{"compound": "Pt on Ti's site in amorphous Ti47N33O20", "system": "mean over sites", "method": "PBEsol on r2SCAN geometries", "remark": "not checked against measurements; a learned potential made the glass", "E_sub (vs. bulk Pt and bulk Ti) [eV]": 3.88}
{"compound": "Nb in place of one Ru atom 2.1 Å below the Al/Ru-terminated RuAl(110) surface", "method": "rev-vdW-DF2", "remark": "this method missed its lab check on pure metals", "ΔE_sub (Nb from Nb(s), Ru to Ru(s)) [eV]": -0.45, "seg. energy (ref. like site at depth 4.2 Å, negative favors this site) [eV]": -1.00}